{"formula": "Al3BNP3", "sg": "Cm, monoclinic", "xc": "SOGGA", "incompressibility [GPa]": 107}
{"formula": "La2PdIrAl4", "sg": "Amm2, orthorhombic", "xc": "DFT (PBEsol)", "incompressibility [GPa]": 80}